Computed values

Li2MgTiO4 (lithium magnesium titanium oxide) in I-4m2, #119 was studied in r2SCAN with spin–orbit coupling, where its SOC-induced valence-band spin splitting equals 6 meV and its spin-splitting energy ΔE (CB) equals 0.00 meV.
Within r2SCAN+U+rVV10 shifted to the HSE06 gap, KFe2PdCl8 in C2/m is found to have a refractive index extrapolated to infinite wavelength of 2.06, a high-frequency dielectric constant ε∞ of 4.26, an optical anisotropy Δn in the long-wavelength limit of 0.378, a Δn at 589 nm of 2.051, a direct absorption edge (α = 1 μm⁻¹) of 1.70 eV and a theoretical absorption onset relative to the band gap of 0.04 eV.
KPb2LaCl8 (potassium lead lanthanum chloride) in Pmmm, #47 was studied in HSE06, where its theoretical smallest valence-to-conduction band separation at the same k-point equals 4.34 eV, its bandgap calculated with spin–orbit coupling (SOC) equals 3.87 eV and its theoretical minimum direct band gap with spin-orbit coupling equals 3.87 eV.
AgPu2F8 (silver plutonium fluoride) in P-1, #2 was studied in r2SCAN+U, where its magnetic polarization J equals 0.73 T and its spin polarization P at the Fermi energy equals 100 %.
Within r2SCAN+U, Na3Ni2HfO6 (sodium nickel hafnium oxide) in C2/m, #12 is found to have a Ni spin moment magnitude (with SOC) of 1.48 Bohr magnetons.
Within r2SCAN+rVV10 shifted to the HSE06 gap, trigonal iron thiogallate is found to have an ordinary refractive index at 589 nm of 2.07 and a refractive index n in the crystallographic c direction at λ = 589 nm of 2.74.
Within r2SCAN+rVV10, ZnSb4(NH3)6S7 in P-1 is found to have a ⟨V_Bader⟩(Zn) of 9.6 Å3, a ⟨V_Bader⟩(Sb) of 24.8 Å3, a ⟨V_Bader⟩(N) of 16.0 Å3, a ⟨V_Bader⟩(H) of 4.0 Å3 and a ⟨V_Bader⟩(S) of 30.9 Å3.
Within r2SCAN, Sc2NiPt2Zn in Ibam is found to have an interband ε2 at 3 eV of 12 and an interband ε2 at 5 eV of 8.6.
Within r2SCAN, Ba2CaPuO6 in C2/m is found to have a conduction-band effective mass along b of 13 m_e and an electron mass 19° off the ab-plane normal of 29 m_e.
Within r2SCAN+rVV10, RbInO (rubidium indium oxide) in C2/m, #12 is found to have a hole effective mass along b of 0.60 m_e, a hole effective mass at 5 degrees from the direction perpendicular to the ab plane of 0.85 m_e and a hole effective mass mh* at 5° from [100] of 2.5 m_e.
Within r2SCAN, Ca2 O20 Si8 Th1 in I422, #97 is found to have an electric field gradient (EFG) Vzz at calcium nuclei of -5.37 ×10²¹ V/m², a ηQ(Ca) of 0.76, a size of the Ca NMR quadrupolar coupling CQ of 5.29 MHz, a highest NQR transition frequency for Ca of 1.06 MHz, an electric field gradient (EFG) Vzz at thorium nuclei of 44.9 ×10²¹ V/m² and a ηQ(Th) of 0.00.
Mg3RuPd2Ga3 in P-62m was studied in r2SCAN, where its incompressibility equals 105 GPa.
U3Np2PuN6 (uranium neptunium plutonium nitride) in C2/m, #12 was studied in r2SCAN, where its Fermi-level density of states equals 0.56 per eV per atom.
Ca2HfTiAs4 (calcium hafnium titanium arsenide) in P2/m, #10 was studied in r2SCAN, where its ⟨V_Bader⟩(Ca) equals 13.6 Å3, its ⟨V_Bader⟩(Hf) equals 14.1 Å3, its ⟨V_Bader⟩(Ti) equals 10.9 Å3 and its ⟨V_Bader⟩(As) equals 31.0 Å3.
Y2Fe2C3 (yttrium iron carbide) in C2/m, #12 was studied in r2SCAN (remark: metallic, and in good metals electrons carry most of the heat), where its Pugh's ratio B/G equals 1.99, its longitudinal speed of sound equals 6.13 km/s, its transverse sound velocity equals 3.36 km/s, its mean sound speed equals 3.75 km/s, its ΘD equals 472 K and its κ_min equals 1.3 W/m-K.
C10H7O5W in P-1, #2 was studied in r2SCAN+rVV10, where its electric field gradient (EFG) Vzz at tungsten nuclei equals 19.9 ×10²¹ V/m² and its ηQ(W) equals 0.80.